{"compound": "BiSb2O6", "space_group": "#15", "method": "DFT-r2SCAN", "net moment [μB per atom]": 0.00}
{"compound": "Ga2TiO5", "space_group": "#62", "method": "DFT-r2SCAN", "net moment [μB per atom]": 0.00}
{"compound": "KTaO2", "space_group": "#194", "method": "DFT-HSE06", "net moment [μB per atom]": 0.00}
{"compound": "Al7Ge6Si3Te8", "space_group": "R3m", "method": "optB86b-vdW", "net moment [μB per atom]": 0.00}
{"compound": "Be2GeSi7O18", "space_group": "P1", "method": "HSEsol", "net moment [μB per atom]": 0.00}
{"compound": "Mg3W4O16", "space_group": "#2", "method": "r²SCAN+U", "remark": "the magnetic order is undecided", "net moment [μB per atom]": 0.04}
{"compound": "Cr9Si2O15(CH3)2(BO3)", "space_group": "P-3", "method": "r²SCAN+U+rVV10", "net moment [μB per atom]": 0.00}
{"compound": "Y2WN4", "space_group": "#62", "method": "DFT-HSE06", "net moment [μB per atom]": 0.00}
{"compound": "pyrochlore Sc2Ge2O7", "method": "DFT-r2SCAN", "net moment [μB per atom]": 0.00}
{"compound": "Ba2CaSnTe4", "space_group": "#26", "method": "DFT-HSE06", "net moment [μB per atom]": 0.00}
{"compound": "Zr5Nb3N8", "space_group": "#229", "method": "DFT-PBEsol", "net moment [μB per atom]": 0.00}
{"compound": "Mg2Ta2C3", "space_group": "R-3m", "method": "DFT (LDA)", "net moment [μB per atom]": 0.00}
{"compound": "Pd6Zn2B", "space_group": "R-3", "method": "DFT-r2SCAN", "net moment [μB per atom]": 0.00}
{"compound": "MAB phase Mo2AlB2", "method": "DFT-PBEsol", "net moment [μB per atom]": 0.00}
{"compound": "NaSr7Ir4Ta4O24", "space_group": "#1", "method": "DFT-r2SCAN", "remark": "the magnetic order is undecided", "net moment [μB per atom]": 0.02}
{"compound": "Mg2Zr5O12", "space_group": "#1", "method": "DFT-r2SCAN", "net moment [μB per atom]": 0.00}